First-principles data

1. baddeleyite-type HfO2, (Nb_Hf–F_i) defect complex, charge -2, spin 1, about C1 symmetry, nucleus: O with 2 Hf at 2.00 to 2.01 Å and 1 Nb at 2.09 Å, 2.09 Å from the atom with the most spin: PBEsol on HSE06 geometries (remark: the sign means little, as η is near 1) quadrupole coupling eQVzz/h of ¹⁷O 1.72 MHz
2. hafnon (HfSiO4), point defect Co_Hf, charge -2, spin 3/2, about Cs symmetry, nucleus: O with 1 Si at 1.60 Å and 1 Hf at 2.04 Å, 2.39 Å from the atom with the most spin: r2SCAN on HSE06 geometries quadrupole coupling eQVzz/h of ¹⁷O -3.11 MHz, net spin on the atom (in its Voronoi cell) 0.029 electrons
3. tetragonal rutile SnO2, point defect Ru_Sn, charge +1, spin 3/2, about D2h symmetry, nucleus: O with 3 Sn at 2.04 to 2.08 Å, 3.79 Å from the atom with the most spin, mean of 4 alike: r2SCAN on HSE06 geometries quadrupole coupling eQVzz/h of ¹⁷O 6.49 MHz, net spin on the atom (in its Voronoi cell) 0.016 electrons
4. ZrHfO4 in Pc, (La_Hf–V_O) defect complex, polar orthorhombic phase, Hf and Zr in alternate (001) planes, charge +2, spin 1/2, on the O site with 2 Hf and 1 Zr at a mean 2.11 Å, about C1 symmetry, nucleus: O with 2 Hf at 2.05 to 2.12 Å and 1 Zr at 2.16 Å, 2.68 Å from the atom with the most spin: r2SCAN on HSE06 geometries (remark: the defect's images may have set the spin's place) quadrupole coupling eQVzz/h of ¹⁷O 0.72 MHz, net spin on the atom (in its Voronoi cell) 0.058 electrons
5. cubic In2O3, point defect Rh_In, charge +1, spin 1/2, on the In site with 6 O at a mean 2.18 Å, about Ci symmetry, nucleus: O with 4 In at 2.13 to 2.23 Å, 4.07 Å from the atom with the most spin, mean of 2 alike: r2SCAN on HSE06 geometries quadrupole coupling eQVzz/h of ¹⁷O -0.89 MHz, net spin on the atom (in its Voronoi cell) 0.012 electrons
6. monoclinic ZrO2 in P21/c, point defect W_Zr, charge +1, spin 1/2, about C1 symmetry, nucleus: O with 1 W at 2.09 Å and 3 Zr at 2.20 to 2.32 Å, 2.09 Å from the atom with the most spin: r2SCAN on HSE06 geometries quadrupole coupling eQVzz/h of ¹⁷O -2.57 MHz, net spin on the atom (in its Voronoi cell) 0.043 electrons
7. α-Al2O3, point defect Au_Al, charge 0, spin 1, about C3 symmetry, nucleus: O with 4 Al at 1.83 to 2.00 Å, 4.21 Å from the atom with the most spin, mean of 3 alike: r2SCAN on HSE06 geometries quadrupole coupling eQVzz/h of ¹⁷O 2.05 MHz, net spin on the atom (in its Voronoi cell) 0.011 electrons
8. rutile GeO2 in P42/mnm, As on Ge's site next to interstitial H, charge +1, spin 1/2, about C1 symmetry, nucleus: O with 1 H at 0.99 Å, 2 Ge at 1.95 to 1.98 Å and 1 As at 2.21 Å, 2.21 Å from the atom with the most spin: r2SCAN on HSE06 geometries (remark: this charge is never the stable one) quadrupole coupling eQVzz/h of ¹⁷O 4.18 MHz, net spin on the atom (in its Voronoi cell) 0.088 electrons
9. hexagonal La2O3, point defect Co_La, charge +2, spin 3, about Cs symmetry, nucleus: O with 1 Co at 1.84 Å and 3 La at 2.40 Å, 1.84 Å from the atom with the most spin: r2SCAN on HSE06 geometries (remark: a lower, rearranged state exists) quadrupole coupling eQVzz/h of ¹⁷O -3.18 MHz, net spin on the atom (in its Voronoi cell) 0.343 electrons
10. wurtzite ZnO in P63mc, Tc on Zn's site, charge +2, spin 1/2, about Cs symmetry, nucleus: O with 1 Tc at 1.90 Å and 3 Zn at 2.05 to 2.10 Å, 1.9 Å from the atom with the most spin, mean of 2 alike: r2SCAN on HSE06 geometries (remark: the ground state is unsure) quadrupole coupling eQVzz/h of ¹⁷O 4.16 MHz, net spin on the atom (in its Voronoi cell) 0.013 electrons